DFT results

Within SCAN, uranium tungsten nitride (UWN$_4$) (space group P4/mmm, #123) (remark: doubtful: it includes the strain energy of another functional's geometry) is found to have an energy of mixing from UN2 and WN2 in the Fm-3m structure of 80.65 meV/atom.